Simulation summary

Formula & Space group & System & Theory & Remark & Result \\
\hline
trigonal GeNa₂O₆Te & P3̄1c & - & HSE06 & - & computed band gap Eg 4.86 eV \\
pyrochlore gadolinium stannate & - & - & r²SCAN & - & crystal density 7.67 g cm⁻³; energy relative to competing phases -91 meV atom⁻¹; cohesive energy Ec 5.93 eV/atom \\
orthorhombic Mg₇MnO₄₈Ta₁₆(100) surface & Fmmm & - & r²SCAN & - & specific surface energy 1.24 J/m^2 \\
Ni2ZnSi & Fm-3m & - & r²SCAN & - & modulus of elasticity in shear 54 GPa; modulus of elasticity 148 GPa \\
Ti4InN & Cmcm & - & r²SCAN & - & ΔEf -0.80 eV/atom \\
rhombohedral Ca₄O₆Pt & R3̄c & - & r²SCAN & - & net magnetization 0.00 μB per atom \\
Au2(SeO3)2(SeO4) & Cmc21 & (101) surface & r2SCAN+rVV10 & may be polar & specific surface energy 0.45 J/m^2 \\
cubic Cs₂MgFe(CN)₆ (cesium magnesium hexacyanoferrate(II)) & Fm3̄m & - & r2SCAN+rVV10, without spin-orbit coupling, averaged at 300 K, over all directions & - & average effective mass of holes 3.11 mₑ \\
KSnO2 & P-1 & - & r²SCAN & - & mean atomic volume 17.6 Å³/atom \\
cubic CoGeLiTi(100) surface & F4̄3m & no spin & GGA-PBEsol & may be polar & specific surface energy 2.20 J/m^2 \\
tetragonal FePd₄(231) surface & I4/m & - & r²SCAN & - & work function Φ 4.71 eV \\
monoclinic Ga₂InP₃ & Cc & - & r2SCAN+rVV10 & - & ΔEf -0.44 eV/atom \\
β-aluminium telluride & - & - & r2SCAN+rVV10 & - & computed ΔE (lowest direct gap − fundamental gap, free-standing 1L) 0.12 eV; single-layer E_vac − E_VBM (E_vac − EF for a metal) 5.19 eV; ΔE_vac across an isolated layer 0.00 eV; computed bandgap difference ΔEg (isolated layer minus bulk crystal) 0.09 eV; areal magnetization of an isolated monolayer 0 μB per nm² \\
tetragonal AgInTe₄Zn₂ & I4̄ & - & r2SCAN+rVV10 & - & mean atomic volume 30.7 Å³/atom \\
Ti3GeO8 & P2/m & - & r²SCAN & - & stabilisation energy of the self-trapped hole relative to the delocalised hole 0.137 eV; energy of the self-trapped hole level above the valence band maximum 0.89 eV \\
monoclinic MnNaO₈Se₂ & C2/m & - & r²SCAN & - & computed band gap Eg 1.08 eV \\